DFT results

According to DFT (r2SCAN), ErIrGe in Pnma, No. 62 has a g(EF) of 0.30 per eV per atom.